- tetragonal AlGa$_{2}$Mn$_{5}$ (I4/mmm, tetragonal): DFT (r2SCAN) maximum local magnetic moment 3.81 Bohr magnetons, saturation magnetic polarisation J$_{s}$ 0.00 T, magnitude of the spin polarisation of the Fermi-level density of states 0.00 %, FM stabilisation energy against the most favourable competing order -67 meV per magnetic atom